Computed values

According to HSE06 on r²SCAN geometries, an O atom (bonded to 1 In, 1 Ga and 1 Zn; 3.11 Å from the defect) at an O vacancy holding two H (charge 0; as two H on metals; the missing O was bonded to 1 In and 2 Ga; nearest metals Ga at 1.6 Å, In at 2.2 Å, Ga at 2.5 Å, Zn at 2.9 Å and Ga at 3.6 Å) in low-density a-InGaZnO₄ model with ρ = 5.53 g·cm⁻³ (remark: such values missed their lab check; a learned potential made the glass) has an electric quadrupole coupling constant C_Q of the O-17 nucleus of -4.40 MHz.
According to r²SCAN ΔSCF, S incorporated on the O sublattice paired with an O monovacancy (S_O–V_O) in α-quartz SiO₂ (charge 0, atom: O with 2 Si at 1.61 to 1.62 Å, 3.2 Å from the defect) (remark: such values missed their lab check) has a ΔBE(O 1s) vs. defect-free bulk of 0.02 eV, an initial-state term of ΔEB(O 1s) (defective minus perfect crystal) of 0.18 eV and a final-state relaxation contribution to the O 1s BE shift from the perfect-lattice value of -0.16 eV.